Computed values

When the monoclinic CuCo2 (001) surface (space group No. 12) (11.3 Å thick layer) is calculated with DFT-PBEsol (remark: doubtful: it includes the strain energy of another functional's geometry), the E_surf is 2.23 J/m^2.
When the cubic Cr (111) surface (space group No. 229) (7.3 Å thick layer) is calculated with DFT (r2SCAN), the E_surf is 3.75 J/m^2. Measurements on Cr (bcc, Im-3m) find a mean surface energy of 2.2 J/m².
When the cubic MnGe (001) surface (space group No. 198) (7.1 Å thick layer) is calculated with MACE-MPA-0 (machine-learned potential), the E_surf is 1.22 J/m^2.
When the tetragonal Ba2Te3 (110) surface (space group No. 109) (4.7 Å thick layer) is calculated with rSCAN (remark: doubtful: it includes the strain energy of another functional's geometry), the E_surf is 0.28 J/m^2.